Simulation summary

When In2GaBAl4N8 in Cm is calculated with DFT-PBE (remark: doubtful: it includes the strain energy of another functional's geometry), the energy of mixing from InGaAl2N4 and InBAl2N4 in the Pm structure is 22.74 meV/atom.